| Formula | Case | Theory | Remark | Initial-state chemical shift of the nitrogen 1s binding energy for one atom 0.9 Å from the centre of the defect, referenced to the perfect lattice [eV] | Initial-state chemical shift of the nitrogen 1s binding energy for one atom 2.2 Å from the centre of the defect, referenced to the perfect lattice [eV] | Initial-state chemical shift of the nitrogen 1s binding energy for one atom 2.3 Å from the centre of the defect, referenced to the perfect lattice [eV] | Initial-state Si 2p BE shift vs. pristine bulk (one atom at 2.6 Å from the defect center, lower-valued of 2 distinct environments there) [eV] | Initial-state Si 2p core-level shift (CLS, binding-energy scale) from pristine bulk for one atom in the shell 2.6 Å from the defect center, higher in value of the shell's 2 site classes [eV] | Initial-state chemical shift of the nitrogen 1s binding energy for one atom 2.7 Å from the centre of the defect, referenced to the perfect lattice [eV] |
|---|---|---|---|---|---|---|---|---|---|
| β-Si3N4 | nearest-neighbor Ti_Si–Al_Si pair, defect charge of -1 | DFT-r2SCAN | such values missed their lab check | -1.23 | -0.95 | -1.38 | -0.91 | -0.73 | -0.74 |